Simulation summary

Compound	Space group	Case	Functional	Remark	Substitution energy E_sub [eV]
In4NPAs2	P-42m	Si on the As site, sublattice concentration 1/8	DFT-LDA	-	1.43
Ga7AlN5As3	P1	C substituting for N (site 3 of 5), 1 in 10	r2SCAN meta-GGA	doubtful	0.92
Ba2ScPd4Sb3	C222	Sr on the Ba site, sublattice concentration 1/6	r2SCAN meta-GGA	-	0.02
Pb5Sn2Se2Te5	Cm	Li on the Pb site (site 2 of 5), sublattice concentration 1/15	optB88-vdW	doubtful: it includes the strain energy of another functional's geometry	-0.30
BaPd2Al3	P6/mmm	Cu substituting for Pd, 1 in 12	HSE06 hybrid DFT	-	1.33
hexagonal Ni3In	-	Ti on the In site, sublattice concentration 1/6	DFT (PBEsol)	-	-1.39
EuLaI4	C2/c	Sr on the Eu site, sublattice concentration 1/4	PET-OMat-S (machine-learned potential)	-	-0.19
β-Al2TiO5	-	Ta on the Ti site, sublattice concentration 1/6	r²SCAN+rVV10	-	1.91
pyrite-type SnO2	Pa-3	Na substituting for Sn, 1 in 8	DFT (PBEsol)	-	6.44
parkerite-type Rh3Bi2Se2	-	Cl on the Se site, sublattice concentration 1/8	vdW-DF3-opt1	doubtful: it includes the strain energy of another functional's geometry	0.00
Ta2Al	I4_1/amd	Ti on the Ta site (next to 6 Al and 6 Ta), sublattice concentration 1/16	PET-MAD-S 1.6 (machine-learned potential)	-	-0.49
Zn2AlNO2	Cmc2_1	Ga on the Al site, sublattice concentration 1/6	SCAN+rVV10	doubtful: it includes the strain energy of another functional's geometry	2.61